According to r²SCAN+rVV10, the yttrium(10-10)/tungsten diselenide monolayer contact has an ideal work of separation (unrelaxed) of 2.042 J/m², an interface distance d of 2.084 Å, a contact work function of 3.492 eV and a ΔE_vac on adding the sheet of 1.031 eV.